## CaF2-type cobalt disilicide, (001) plane strained biaxially by -0.8%
PBE results
density of states within about 0.2 eV of the Fermi level: 0.337 states/eV per atom
mean Fermi velocity: 7.511 10⁵ m/s

## CdZn9 [Amm2], (001) plane strained biaxially by -1.5%
PBEsol results
remark: doubtful
energy relative to the unstrained cell: 2.054 meV/atom